Simulation summary

Calculations on interstitial Si near the interface of SiO2 on Si3N4 (2.4 Å into the amorphous Si3N4 from interface 1, bonded to 2 N + 1 O + 1 Si at charge +2, bonded to 2 N + 1 Si at charge -2) with TASK (remark: one site in one model; a metastable level in HSE06; includes a wider rearrangement of the stack; the defect moves or rebonds away from this site; its depth differs with its charge; the same calculation in HSE06 missed its lab check) yield a defect level (0/-1) above EV of a-Si3N4 of 3.01 eV and a defect level (-1/-2) above EV of a-Si3N4 of 3.12 eV.